PBE0-D3(BJ)//ωB97X-D3(BJ) predicts that the gas-phase dissociative electron attachment e⁻ + Cu(acac)(CNMe) → Cu(acac)⁻ + CNMe (CNMe: methyl isocyanide, acac: acetylacetonato) (remark: not checked against measurements) has a 0 K thermochemical limit for the reaction of 1.45 eV.
r²SCAN-D4//ωB97X-D3(BJ) predicts that the gas-phase dissociative electron attachment e⁻ + CBrI → CI + Br⁻ (remark: not checked against measurements) has a 0 K thermochemical limit for the reaction of -0.53 eV.
PBE0-D3(BJ)//ωB97X-D3(BJ) predicts that the gas-phase dissociative electron attachment e⁻ + SnH(NMe2)2 → SnH(NMe2)⁻ + NMe2 (remark: not checked against measurements) has a 0 K thermochemical limit for the reaction of 0.34 eV.
CCSD(T)//ωB97X-D3(BJ) predicts that electron-impact dissociative attachment of RhO(OH) gas forming Rh(OH) and O⁻ (remark: not checked against measurements; some of this molecule's thresholds have a large triples correction) has a 0 K thermochemical limit for the reaction of 2.94 eV.
CCSD(T)//ωB97X-D3(BJ) predicts that the gas-phase dissociative ionization e⁻ + As(tBu)Cl2 → As(tBu)Cl⁺ + Cl + 2 e⁻ (remark: not checked against measurements) has a 0 K thermochemical limit for the reaction of 11.22 eV.
CCSD(T)//ωB97X-D3(BJ) predicts that the gas-phase dissociative ionization e⁻ + Si(vinyl)F3 → Si(vinyl)F2⁺ + F + 2 e⁻ (remark: not checked against measurements) has a 0 K thermochemical limit for the reaction of 14.54 eV.
ωB97M-V//ωB97X-D3(BJ) predicts that the gas-phase dissociative ionization e⁻ + Sn(NHMe)(NEtMe) → Sn(NEtMe)⁺ + NHMe + 2 e⁻ (remark: not checked against measurements) has a 0 K thermochemical limit for the reaction of 8.99 eV.
PBE0-D3(BJ)//ωB97X-D3(BJ) gives the gas-phase dissociative ionization e⁻ + GeH3(iBu) → GeH3 + iBu⁺ (rearranged) + 2 e⁻ (remark: not checked against measurements) a 0 K thermochemical limit for the reaction of 9.54 eV.
PBE0-D3(BJ)//ωB97X-D3(BJ) gives the gas-phase dissociative electron attachment e⁻ + Si(tBu)Cl2 → SiCl2 + tBu⁻ (remark: not checked against measurements) a 0 K thermochemical limit for the reaction of 1.99 eV.
ωB97M-V//ωB97X-D3(BJ) gives the electron-induced dipolar dissociation of gaseous RuF2(OH) into F⁻ and RuF(OH)⁺ (remark: not checked against measurements; a ground state's spin is unsure) a 0 K thermochemical limit for the reaction of 9.64 eV.
B2GP-PLYP-D3(BJ)//ωB97X-D3(BJ) gives the gas-phase dissociative electron attachment e⁻ + TaF5(OH2) → TaF4(OH2)⁻ (as loosely held pieces) + F (remark: not checked against measurements) a 0 K thermochemical limit for the reaction of 4.60 eV.
ωB97M-V//ωB97X-D3(BJ) gives the gas-phase dissociative ionization e⁻ + GeOBr2 → GeOBr⁺ (rearranged) + Br + 2 e⁻ (remark: not checked against measurements; unsure, as CCSD(T) disagrees) a 0 K thermochemical limit for the reaction of 11.32 eV.
ωB97M-V//ωB97X-D3(BJ) gives the gas-phase dissociative electron attachment e⁻ + RuCl(CO) → Ru(CO) + Cl⁻ (remark: not checked against measurements; a ground state's spin is unsure) a 0 K thermochemical limit for the reaction of -0.01 eV.
ωB97M-V//ωB97X-D3(BJ) gives the gas-phase dissociative ionization e⁻ + AlH3(SMe2) → AlH2(SMe2) + H⁺ + 2 e⁻ (remark: not checked against measurements) a 0 K thermochemical limit for the reaction of 17.19 eV.
B2GP-PLYP-D3(BJ)//ωB97X-D3(BJ) predicts that the gas-phase ion-pair formation e⁻ + SiMe2(tBu) → SiMe(tBu)⁺ + CH3⁻ + e⁻ (remark: not checked against measurements) has a 0 K thermochemical limit for the reaction of 10.11 eV.
PBE0-D3(BJ)//ωB97X-D3(BJ) gives dissociative electron ionisation of an isolated Ru(C2H4)(CO)2 molecule into Ru(C2H4)(CO)⁺, neutral CO and 2 outgoing electrons (remark: not checked against measurements) a 0 K thermochemical limit for the reaction of 8.95 eV.